Simulation summary

When a Ga atom (bonded to 4 O at 1.84 to 1.88 Å) in a-InGaZnO₄ (cooling rate 270 K/ps) (non-defective cell, melt-quench realization 1) is calculated with HSE06 on r2SCAN geometries (remark: such values missed their lab check; a learned potential made the glass), the ⁷¹Ga C_Q is 23.3 MHz.